Simulation summary

BaSrZr2O6 (Amm2), +1% biaxial strain in the (001) plane by DFT (PBEsol) (remark: doubtful) => orientationally averaged effective hole mass (harmonic average) 1.267 m_e
Sr<sub>2</sub>ZrNbO<sub>6</sub> (P4/mmm, tetragonal) by SevenNet-l3i5 (machine-learned potential) => bulk modulus B 155 GPa